Simulation summary

| Formula | Symmetry | Case | Method | Density of states within about 0.2 eV of the Fermi level [states/eV per atom] |
|---|---|---|---|---|
| In2GaAlSb4 | P3m1 | -1.2% biaxial strain in the (11-20) plane | TPSS | 0.022 |